First-principles data

crystal	space group	method	NN C–H separation [Å]	NN C–N separation [Å]	first-neighbor distance r(C–C) [Å]	NN B–F separation [Å]
monoclinic C12H14B2F8N2	P21/c, no. 14	r²SCAN+rVV10	1.08	1.34	1.38	1.40